First-principles data

| Formula | System | Theory | Remark | Gibbs energy of activation at 25 °C taken as the largest increase from the reactants or any preceding minimum [kJ mol⁻¹] | Common logarithm of the transition-state theory (TST) rate per bond per second in 1 molar etchant at 25 °C |
|---|---|---|---|---|---|
| aqueous cleavage of the Si-C bond of Si(OH)F2-CH2SiH3 (a cluster model of SiC or SiCO) by water (helped by ethylenediamine) | 3 additional explicit water molecules, 1 M etchant, associative mechanism | LC-ωPBE-D3(BJ)/SMD//B3LYP-D4 | this method missed its lab check | 138.0 | -11.4 |